First-principles data

Calculations on a neutral La-on-Sr antisite (site 1 of 2) in Sr2LaInTe4 (P2/m) (32-atom cell, from the pure elements) with DFT (r2SCAN) yield a defect formation energy of 0.16 eV.
With SOGGA11, we obtain for a neutral Si interstitial in SnSi5Ge6 (P2) (24-atom cell, from the pure elements) a defect formation energy of 2.90 eV.